Computed values

HfTiO4 (Pmn21) by DFT (PBE) -> harmonic average of the effective mass of holes over crystal directions 2.100 m0
monoclinic Na2NbO6Ta (Cm) by DFT (PBE) (remark: doubtful) -> harmonic average of the effective mass of holes over crystal directions 1.681 m0